DFT results

gallium(II) selenide, isolated sheet, +1.5% uniaxial strain in its plane, at right angles to a shortest lattice vector by DFT (PBE) => valence band maximum below the vacuum level 5.77 eV